{"formula": "Cl-passivated 2×1 Si(100) surface with each dimer atom capped by a single Cl", "case": "one impact of a neutral 35 eV Ar atom, incident along the normal, aimed at a point 0.1 Å from the highest atom, which is Cl, on a line that passes 0.10 Å from Cl 1.9 Å above the top and 0.67 Å from Si at the top, slab at 0 K", "xc": "r²SCAN", "remark": "not checked against measurements; one trajectory, not a mean", "ΔE from the pre-impact slab and free projectile to the relaxed slab and everything that left it, at rest [eV]": 9.08}